Relaxed structures from a DFT study of CeO2 (Fm-3m); fluorite-type structure, in shear on (001) along [100]

They can include metastable forms, forms that only their symmetry keeps from distorting, and reference structures, such as a clean host or a free molecule. Many lattices were held, and may come from another functional.

The crystal (CeO2), relaxed in r2SCAN with its shear strain held at 1.4% and its other strains free:
{"group": "Immm", "cell": {"a": 3.82, "b": 3.874, "c": 5.44}, "sites": [["Ce", "2a", 0, 0, 0], ["O", "4j", 0, 0.5, 0.2497]]}

The crystal (CeO2), relaxed in r2SCAN with its shear strain held at 3.5% and its other strains free:
{"group": "C2/m", "cell": {"a": 5.443, "b": 5.439, "c": 3.782, "beta": 133.98}, "sites": [["Ce", "2a", 0, 0, 0], ["O", "4h", 0, 0.2507, 0.5]]}

The crystal (CeO2), relaxed in r2SCAN with its shear strain held at 7% and its other strains free:
{"group": "C2/m", "cell": {"a": 5.451, "b": 5.438, "c": 3.722, "beta": 132.94}, "sites": [["Ce", "2a", 0, 0, 0], ["O", "4h", 0, 0.2514, 0.5]]}

The crystal (CeO2), relaxed in r2SCAN with its shear strain held at 10.5% and its other strains free:
{"group": "C2/m", "cell": {"a": 5.465, "b": 5.435, "c": 3.667, "beta": 131.86}, "sites": [["Ce", "2a", 0, 0, 0], ["O", "4h", 0, 0.2521, 0.5]]}

The crystal (CeO2), relaxed in r2SCAN with its shear strain held at 14% and its other strains free:
{"group": "C2/m", "cell": {"a": 5.482, "b": 5.434, "c": 3.616, "beta": 130.75}, "sites": [["Ce", "2a", 0, 0, 0], ["O", "4h", 0, 0.2527, 0.5]]}

The crystal (CeO2), relaxed in r2SCAN with its shear strain held at 17.5% and its other strains free:
{"group": "C2/m", "cell": {"a": 5.505, "b": 5.43, "c": 3.571, "beta": 129.6}, "sites": [["Ce", "2a", 0, 0, 0], ["O", "4h", 0, 0.2531, 0.5]]}

The crystal (CeO2), relaxed in r2SCAN with its shear strain held at 21% and its other strains free:
{"group": "C2/m", "cell": {"a": 5.528, "b": 5.43, "c": 3.53, "beta": 128.4}, "sites": [["Ce", "2a", 0, 0, 0], ["O", "4h", 0, 0.2535, 0.5]]}

The crystal (CeO2), relaxed in r2SCAN with its shear strain held at 24.5% and its other strains free:
{"group": "C2/m", "cell": {"a": 5.554, "b": 5.428, "c": 3.494, "beta": 127.16}, "sites": [["Ce", "2a", 0, 0, 0], ["O", "4h", 0, 0.2536, 0.5]]}

The crystal (CeO2), relaxed in r2SCAN with its shear strain held at 28% and its other strains free:
{"group": "C2/m", "cell": {"a": 5.579, "b": 5.432, "c": 3.463, "beta": 125.85}, "sites": [["Ce", "2a", 0, 0, 0], ["O", "4h", 0, 0.2536, 0.5]]}

The crystal (CeO2), relaxed in r2SCAN with its shear strain held at 31.5% and its other strains free:
{"group": "C2/m", "cell": {"a": 5.604, "b": 5.435, "c": 3.437, "beta": 124.47}, "sites": [["Ce", "2a", 0, 0, 0], ["O", "4h", 0, 0.2533, 0.5]]}

The crystal (CeO2), relaxed in r2SCAN with its shear strain held at 35% and its other strains free:
{"group": "C2/m", "cell": {"a": 5.628, "b": 5.44, "c": 3.414, "beta": 123.05}, "sites": [["Ce", "2a", 0, 0, 0], ["O", "4h", 0, 0.2527, 0.5]]}

The crystal (CeO2), relaxed in r2SCAN with its shear strain held at 38.5% and its other strains free:
{"group": "C2/m", "cell": {"a": 5.65, "b": 5.448, "c": 3.397, "beta": 121.56}, "sites": [["Ce", "2a", 0, 0, 0], ["O", "4h", 0, 0.2519, 0.5]]}

The crystal (CeO2), relaxed in r2SCAN with its shear strain held at 45.5% and its other strains free:
{"group": "C2/m", "cell": {"a": 5.688, "b": 5.474, "c": 3.372, "beta": 118.46}, "sites": [["Ce", "2a", 0, 0, 0], ["O", "4h", 0, 0.2498, 0.5]]}

The crystal (CeO2), relaxed in r2SCAN with its shear strain held at 49% and its other strains free:
{"group": "C2/m", "cell": {"a": 5.703, "b": 5.492, "c": 3.363, "beta": 116.85}, "sites": [["Ce", "2a", 0, 0, 0], ["O", "4h", 0, 0.2485, 0.5]]}

The crystal (CeO2), relaxed in r2SCAN with its shear strain held at 42% and its other strains free:
{"group": "C2/m", "cell": {"a": 5.669, "b": 5.46, "c": 3.382, "beta": 120.03}, "sites": [["Ce", "2a", 0, 0, 0], ["O", "4h", 0, 0.251, 0.5]]}

The crystal (CeO2), relaxed in PBEsol with its shear strain held at 1.4% and its other strains free:
{"group": "Immm", "cell": {"a": 3.793, "b": 3.846, "c": 5.401}, "sites": [["Ce", "2a", 0, 0, 0], ["O", "4j", 0, 0.5, 0.2496]]}

The crystal (CeO2), relaxed in PBEsol with its shear strain held at 3.5% and its other strains free:
{"group": "C2/m", "cell": {"a": 5.404, "b": 5.4, "c": 3.755, "beta": 133.98}, "sites": [["Ce", "2a", 0, 0, 0], ["O", "4h", 0, 0.251, 0.5]]}

The crystal (CeO2), relaxed in PBEsol with its shear strain held at 7% and its other strains free:
{"group": "C2/m", "cell": {"a": 5.411, "b": 5.398, "c": 3.695, "beta": 132.93}, "sites": [["Ce", "2a", 0, 0, 0], ["O", "4h", 0, 0.252, 0.5]]}

The crystal (CeO2), relaxed in PBEsol with its shear strain held at 10.5% and its other strains free:
{"group": "C2/m", "cell": {"a": 5.425, "b": 5.394, "c": 3.641, "beta": 131.85}, "sites": [["Ce", "2a", 0, 0, 0], ["O", "4h", 0, 0.2529, 0.5]]}

The crystal (CeO2), relaxed in PBEsol with its shear strain held at 14% and its other strains free:
{"group": "C2/m", "cell": {"a": 5.44, "b": 5.392, "c": 3.59, "beta": 130.72}, "sites": [["Ce", "2a", 0, 0, 0], ["O", "4h", 0, 0.2537, 0.5]]}

The crystal (CeO2), relaxed in PBEsol with its shear strain held at 17.5% and its other strains free:
{"group": "C2/m", "cell": {"a": 5.46, "b": 5.389, "c": 3.546, "beta": 129.54}, "sites": [["Ce", "2a", 0, 0, 0], ["O", "4h", 0, 0.2543, 0.5]]}

The crystal (CeO2), relaxed in PBEsol with its shear strain held at 21% and its other strains free:
{"group": "C2/m", "cell": {"a": 5.483, "b": 5.385, "c": 3.506, "beta": 128.33}, "sites": [["Ce", "2a", 0, 0, 0], ["O", "4h", 0, 0.2548, 0.5]]}

The crystal (CeO2), relaxed in PBEsol with its shear strain held at 24.5% and its other strains free:
{"group": "C2/m", "cell": {"a": 5.507, "b": 5.382, "c": 3.471, "beta": 127.06}, "sites": [["Ce", "2a", 0, 0, 0], ["O", "4h", 0, 0.255, 0.5]]}

The crystal (CeO2), relaxed in PBEsol with its shear strain held at 28% and its other strains free:
{"group": "C2/m", "cell": {"a": 5.531, "b": 5.382, "c": 3.442, "beta": 125.73}, "sites": [["Ce", "2a", 0, 0, 0], ["O", "4h", 0, 0.2551, 0.5]]}

The crystal (CeO2), relaxed in PBEsol with its shear strain held at 31.5% and its other strains free:
{"group": "C2/m", "cell": {"a": 5.555, "b": 5.384, "c": 3.416, "beta": 124.33}, "sites": [["Ce", "2a", 0, 0, 0], ["O", "4h", 0, 0.2547, 0.5]]}

The crystal (CeO2), relaxed in PBEsol with its shear strain held at 35% and its other strains free:
{"group": "C2/m", "cell": {"a": 5.576, "b": 5.389, "c": 3.396, "beta": 122.87}, "sites": [["Ce", "2a", 0, 0, 0], ["O", "4h", 0, 0.2543, 0.5]]}

The crystal (CeO2), relaxed in PBEsol with its shear strain held at 38.5% and its other strains free:
{"group": "C2/m", "cell": {"a": 5.597, "b": 5.395, "c": 3.379, "beta": 121.36}, "sites": [["Ce", "2a", 0, 0, 0], ["O", "4h", 0, 0.2534, 0.5]]}

The crystal (CeO2), relaxed in PBEsol with its shear strain held at 45.5% and its other strains free:
{"group": "C2/m", "cell": {"a": 5.632, "b": 5.419, "c": 3.356, "beta": 118.22}, "sites": [["Ce", "2a", 0, 0, 0], ["O", "4h", 0, 0.251, 0.5]]}

The crystal (CeO2), relaxed in PBEsol with its shear strain held at 49% and its other strains free:
{"group": "C2/m", "cell": {"a": 5.647, "b": 5.437, "c": 3.349, "beta": 116.62}, "sites": [["Ce", "2a", 0, 0, 0], ["O", "4h", 0, 0.2497, 0.5]]}

The crystal (CeO2), relaxed in PBEsol with its shear strain held at 42% and its other strains free:
{"group": "C2/m", "cell": {"a": 5.615, "b": 5.405, "c": 3.366, "beta": 119.81}, "sites": [["Ce", "2a", 0, 0, 0], ["O", "4h", 0, 0.2525, 0.5]]}

The crystal (CeO2), relaxed in RPBE with its shear strain held at 1.4% and its other strains free:
{"group": "Immm", "cell": {"a": 3.869, "b": 3.923, "c": 5.509}, "sites": [["Ce", "2a", 0, 0, 0], ["O", "4j", 0, 0.5, 0.25]]}

The crystal (CeO2), relaxed in RPBE with its shear strain held at 3.5% and its other strains free:
{"group": "C2/m", "cell": {"a": 5.512, "b": 5.509, "c": 3.83, "beta": 133.99}, "sites": [["Ce", "2a", 0, 0, 0], ["O", "4h", 0, 0.2502, 0.5]]}

The crystal (CeO2), relaxed in RPBE with its shear strain held at 7% and its other strains free:
{"group": "C2/m", "cell": {"a": 5.523, "b": 5.508, "c": 3.77, "beta": 132.95}, "sites": [["Ce", "2a", 0, 0, 0], ["O", "4h", 0, 0.2504, 0.5]]}

The crystal (CeO2), relaxed in RPBE with its shear strain held at 10.5% and its other strains free:
{"group": "C2/m", "cell": {"a": 5.54, "b": 5.508, "c": 3.715, "beta": 131.89}, "sites": [["Ce", "2a", 0, 0, 0], ["O", "4h", 0, 0.2504, 0.5]]}

The crystal (CeO2), relaxed in RPBE with its shear strain held at 14% and its other strains free:
{"group": "C2/m", "cell": {"a": 5.562, "b": 5.508, "c": 3.666, "beta": 130.8}, "sites": [["Ce", "2a", 0, 0, 0], ["O", "4h", 0, 0.2504, 0.5]]}

The crystal (CeO2), relaxed in RPBE with its shear strain held at 17.5% and its other strains free:
{"group": "C2/m", "cell": {"a": 5.591, "b": 5.509, "c": 3.622, "beta": 129.7}, "sites": [["Ce", "2a", 0, 0, 0], ["O", "4h", 0, 0.2503, 0.5]]}

The crystal (CeO2), relaxed in RPBE with its shear strain held at 21% and its other strains free:
{"group": "C2/m", "cell": {"a": 5.624, "b": 5.511, "c": 3.583, "beta": 128.57}, "sites": [["Ce", "2a", 0, 0, 0], ["O", "4h", 0, 0.25, 0.5]]}

The crystal (CeO2), relaxed in RPBE with its shear strain held at 24.5% and its other strains free:
{"group": "C2/m", "cell": {"a": 5.66, "b": 5.517, "c": 3.549, "beta": 127.4}, "sites": [["Ce", "2a", 0, 0, 0], ["O", "4h", 0, 0.2495, 0.5]]}

The crystal (CeO2), relaxed in RPBE with its shear strain held at 28% and its other strains free:
{"group": "C2/m", "cell": {"a": 5.7, "b": 5.524, "c": 3.519, "beta": 126.2}, "sites": [["Ce", "2a", 0, 0, 0], ["O", "4h", 0, 0.2488, 0.5]]}

The crystal (CeO2), relaxed in RPBE with its shear strain held at 31.5% and its other strains free:
{"group": "C2/m", "cell": {"a": 5.741, "b": 5.536, "c": 3.494, "beta": 124.98}, "sites": [["Ce", "2a", 0, 0, 0], ["O", "4h", 0, 0.2478, 0.5]]}

The crystal (CeO2), relaxed in RPBE with its shear strain held at 35% and its other strains free:
{"group": "C2/m", "cell": {"a": 5.785, "b": 5.551, "c": 3.474, "beta": 123.72}, "sites": [["Ce", "2a", 0, 0, 0], ["O", "4h", 0, 0.2467, 0.5]]}

The crystal (CeO2), relaxed in RPBE with its shear strain held at 42% and its other strains free:
{"group": "C2/m", "cell": {"a": 5.872, "b": 5.591, "c": 3.443, "beta": 121.12}, "sites": [["Ce", "2a", 0, 0, 0], ["O", "4h", 0, 0.2438, 0.5]]}

The crystal (CeO2), relaxed in RPBE with its shear strain held at 45.5% and its other strains free:
{"group": "C2/m", "cell": {"a": 5.918, "b": 5.619, "c": 3.431, "beta": 119.81}, "sites": [["Ce", "2a", 0, 0, 0], ["O", "4h", 0, 0.242, 0.5]]}

The crystal (CeO2), relaxed in RPBE with its shear strain held at 38.5% and its other strains free:
{"group": "C2/m", "cell": {"a": 5.828, "b": 5.569, "c": 3.456, "beta": 122.43}, "sites": [["Ce", "2a", 0, 0, 0], ["O", "4h", 0, 0.2453, 0.5]]}
